methylated a-SiO2 slab modeling SiOCH, bearing 2.8 Si-CH3 groups and 1.4 OH groups per nm², BCl3 adsorbed, at a gas pressure of 10 Pa, in a 1.45 nm² simulation cell / transition-state theory on rev-vdW-DF2//r2SCAN+rVV10 (remark: not checked against measurements; one patch of a glass that a learned potential made; the slab may have a lower form) / log10 of the equilibrium fractional coverage by the intact molecule at 250 °C, ignoring reactions -10.6
W(110) (clean surface), tetrakis(dimethylamido)hafnium adsorbed on a full inhibitor layer of butanethiol (bound by BuSH → C4H9* + S* + ½ H2; 2.7 per nm²), at a gas pressure of 10 Pa, in a 1.48 nm² simulation cell / transition-state theory on r2SCAN+rVV10 (remark: not checked against measurements; with estimated vibrations) / log10 of the equilibrium fractional coverage by the intact molecule at 250 °C, ignoring reactions -7.4
bare Cu(111), bis(ethylcyclopentadienyl)ruthenium adsorbed on a full inhibitor layer of pivalic acid (bound by tBuCOOH → C5H9O2* + ½ H2; 3.4 per nm²), less one molecule per cell,, 1.48 nm² cell, gas at 10 Pa / transition-state theory on rev-vdW-DF2//r2SCAN+rVV10 (remark: not checked against measurements; the inhibitors move aside, over an unknown barrier; with estimated vibrations) / log10 of the equilibrium fractional coverage by the intact molecule at 250 °C, ignoring reactions -11.5
β-Si3N4(0001) surface with OH and NH densities of 6.0 and 6.0 nm⁻², respectively, Mo(CO)6 adsorbed, at a gas pressure of 10 Pa, in a 1.50 nm² simulation cell / transition-state theory on rev-vdW-DF2//r2SCAN+rVV10 (remark: not checked against measurements; the slab has a lower form) / log10 of the equilibrium fractional coverage by the intact molecule at 250 °C, ignoring reactions -9.3
Ru(0001) (clean surface), tricarbonyl(trimethylenemethane)ruthenium adsorbed on a full inhibitor layer of 1-hexyne (bound by BuCCH → C6H9* + ½ H2; 6.3 per nm²), less one molecule per cell,, at a gas pressure of 10 Pa, in a 1.57 nm² simulation cell / transition-state theory on r2SCAN+rVV10 (remark: not checked against measurements; with estimated vibrations) / log10 of the equilibrium fractional coverage by the intact molecule at 250 °C, ignoring reactions -10.3
clean TiN(100) surface, bis(ethylcyclopentadienyl)ruthenium adsorbed on a full inhibitor layer of trichloro(propyl)silane (bound by Si(nPr)Cl3 → SiC3H7Cl2* + Cl*; 1.7 per nm²), less one molecule per cell,, at a gas pressure of 10 Pa, in a 1.78 nm² simulation cell / transition-state theory on rev-vdW-DF2//r2SCAN+rVV10 (remark: not checked against measurements; with estimated vibrations) / log10 of the equilibrium fractional coverage by the intact molecule at 250 °C, ignoring reactions -1.3
OH-terminated amorphous InGaZnO4 (6.9 OH nm⁻²), aniline adsorbed, at a gas pressure of 10 Pa, in a 1.16 nm² simulation cell / transition-state theory on ωB97M-V//r2SCAN+rVV10 (remark: not checked against measurements; one patch of a glass that a learned potential made; the slab has a lower form) / log10 of the equilibrium fractional coverage by the intact molecule at 250 °C, ignoring reactions -3.0
amorphous HfO2 with 6.7 OH per nm², pyridine adsorbed, 1.19 nm² cell, gas at 10 Pa / transition-state theory on optB88-vdW//r2SCAN+rVV10 (remark: not checked against measurements; one patch of a glass that a learned potential made) / log10 of the equilibrium fractional coverage by the intact molecule at 250 °C, ignoring reactions -0.5
OH-terminated amorphous Al2O3 (7.2 OH nm⁻²), Mo(CO)6 adsorbed on a full inhibitor layer of 1,3-dimethylimidazol-2-ylidene (bound by IMe → IMe*; 0.9 per nm²), at a gas pressure of 10 Pa, in a 1.11 nm² simulation cell / transition-state theory on HSE06-D3(BJ)//r2SCAN+rVV10 (remark: not checked against measurements; one patch of a glass that a learned potential made; the slab has a lower form; with estimated vibrations) / log10 of the equilibrium fractional coverage by the intact molecule at 250 °C, ignoring reactions -4.4
Cu2O(100) with 5.6 bridging OH per nm² (a model of copper's native oxide), HfCl4 adsorbed on a full inhibitor layer of (dimethylamino)trimethylsilane (bound by SiMe3(NMe2) + H* → SiC3H9* + C2H7N; 2.8 per nm²), less one molecule per cell,, 1.43 nm² cell, gas at 10 Pa / transition-state theory on r2SCAN+rVV10 (remark: not checked against measurements; with estimated vibrations) / log10 of the equilibrium fractional coverage by the intact molecule at 250 °C, ignoring reactions 0.0
OH-terminated amorphous Ta2O5 (4.7 OH nm⁻²), 3-hexyne adsorbed, at a gas pressure of 10 Pa, in a 1.27 nm² simulation cell / transition-state theory on ωB97M-V//r2SCAN+rVV10 (remark: not checked against measurements; one patch of a glass that a learned potential made; the slab has a lower form) / log10 of the equilibrium fractional coverage by the intact molecule at 250 °C, ignoring reactions -4.2